diamond (C), point defect Na_i, charge state -1
functional: PBEsol
remark: from a small supercell, whose images affect the defect strongly
distance from Na to each of its 6th through 7th closest C neighbors: 1.90 Å
bond-stretching force constant k between Na and its 6th through 7th closest C atoms: 14.7 eV/Å²
distance from Na to each of its 8th through 9th closest C neighbors: 1.93 Å
bond-stretching force constant k between Na and its 8th through 9th closest C atoms: 13.2 eV/Å²